{"formula": "K2NaInP2", "sg": "Ibam", "xc": "r2SCAN", "net spin moment [Bohr magnetons per atom]": 0.00}
{"formula": "BaIn2P2", "sg": "P21/m", "xc": "a learned potential, on slabs that it relaxed and DFT didn't", "area-weighted surface energy of the Wulff shape (MLIP-relaxed slabs, no DFT relaxation) [J/m²]": 0.60, "area fraction of the dominant facet family in the Wulff shape (MLIP-relaxed slabs, no DFT relaxation) [%]": 59, "flatness of the Wulff polyhedron based on surface slabs relaxed only with a machine-learned force field": 1.05, "elongation of the equilibrium crystal shape from slabs relaxed with a machine-learned potential rather than DFT": 1.09, "equilibrium morphology sphericity (slabs optimised by ML potential, not by DFT)": 0.834}
{"formula": "Li2CaAu3 (21-30)", "sg": "P6_3/mmc, #194", "xc": "r2SCAN", "work function [eV]": 3.26}
{"formula": "SrCaMgP2 (150)", "sg": "Cmc2_1, #36", "xc": "r2SCAN", "surface energy σ [J/m²]": 0.80}
{"formula": "zavaritskite (BiOF)", "xc": "r2SCAN", "formation energy per atom [eV/atom]": -1.94}
{"formula": "Sc5Sb3S", "sg": "P6_3/mcm, #193", "xc": "r2SCAN+rVV10", "maximum atomic magnetic moment μ_max [Bohr magnetons]": 0.18, "magnetic polarization J [T]": 0.00, "magnitude of the spin polarization at the Fermi level [%]": 0.00, "energy by which FM order is favored over the best competing order [meV per magnetic atom]": -4}
{"formula": "ZnWO4", "sg": "P2/c, #13", "xc": "r2SCAN", "self-trapped hole level depth [eV]": 1.53, "self-trapping energy EST of a hole [eV]": 0.41, "O-site self-trapped hole (STH) level above the valence band edge [eV]": 1.53}
{"formula": "YWC2", "sg": "Pnma", "xc": "PBEsol", "incompressibility [GPa]": 222}
{"formula": "Li2InBi", "sg": "Fm-3m", "xc": "r2SCAN+rVV10", "ρ [g cm⁻³]": 6.46, "energy above the convex hull of competing phases [meV per atom]": 33, "cohesive energy (E_coh) [eV/atom]": 2.50, "density of states at the Fermi level [per eV per atom]": 0.05}
{"formula": "CaPt3Ga2", "sg": "P6/mmm, #191", "case": "neutral platinum vacancy", "xc": "r2SCAN with the RPA's correction", "formation energy of a neutral Pt vacancy including the random phase approximation correction [eV]": 1.91}
{"formula": "U2V2O11", "sg": "P2_1/c, #14", "xc": "r2SCAN", "modulus of rigidity (G) [GPa]": 21, "Young's modulus E [GPa]": 55}
{"formula": "Pd3P2S8", "sg": "P-3m1", "xc": "the study of doping limits (r2SCAN+rVV10, against HSE06's band edges)", "n-type dopability limit below the conduction-band minimum (CBM) [eV]": 0.22}
{"formula": "Mg8Sn7GeAs16", "sg": "I-4, #82", "xc": "HSEsol", "cell volume per atom [Å³ per atom]": 26.7}
{"formula": "TbZnGe", "sg": "P6_3/mmc, #194", "xc": "r2SCAN", "formation energy per atom [eV/atom]": -0.80}
{"formula": "CaCu2Sn2 (310)", "sg": "C2/m, #12", "xc": "r2SCAN", "surface energy σ [J/m²]": 0.70}
{"formula": "Ca16NiSi7O32", "sg": "P1, #1", "xc": "r2SCAN", "ρ [g cm⁻³]": 3.38, "energy above the convex hull of competing phases [meV per atom]": 38, "cohesive energy (E_coh) [eV/atom]": 6.05}
{"formula": "CuNiPdO4", "sg": "Imma", "xc": "r2SCAN", "ρ [g cm⁻³]": 6.64, "energy above the convex hull of competing phases [meV per atom]": 16, "cohesive energy (E_coh) [eV/atom]": 4.22, "density of states at the Fermi level [per eV per atom]": 0.24}
{"formula": "LaZn3Ge (112)", "sg": "I4mm, #107", "xc": "r2SCAN", "remark": "on the Ge side of (112), N next to La, H to Ge and La", "energy barrier for dissociating gaseous NH3 on the surface (r²SCAN) [eV]": 0.30, "energy barrier for NH3 dissociation from the molecularly adsorbed state (r²SCAN) [eV]": 1.22, "TS energy for NH3 bond scission calculated with the r2SCAN meta-GGA [eV]": 0.302}
{"formula": "A15 Ti3Ir", "sg": "Pm-3n", "case": "(211) surface", "xc": "r2SCAN", "surface energy σ [J/m²]": 2.08}
{"formula": "NaLuTi2O6", "sg": "Pmn2_1, #31", "xc": "HSE06", "calculated direct band gap [eV]": 4.16, "calculated fundamental gap including spin–orbit effects [eV]": 4.10}
{"formula": "LaZn2Al2", "sg": "I4/mmm", "case": "(112) surface", "xc": "RPBE", "RPBE adsorption energy of O [eV]": -1.58, "CO adsorption energy (RPBE) [eV]": -0.54, "ΔE(*O) − ΔE(*CO) (GGA-RPBE) [eV]": -1.04}
{"formula": "Li2Co3B2 (110)", "sg": "Pbam, #55", "xc": "the study of adsorption in HSE06 (starting from r2SCAN's structures)", "energy of hydrogen adsorption with the Heyd–Scuseria–Ernzerhof (HSE06) functional [eV]": -0.98}
{"formula": "B2 NiGa", "xc": "LDA", "formation energy per atom [eV/atom]": -0.43, "observed": "formation enthalpy -91 kJ/mol (B2)"}
{"formula": "Pr2PtO4", "sg": "Cmce", "xc": "r2SCAN", "formation energy per atom [eV/atom]": -2.74}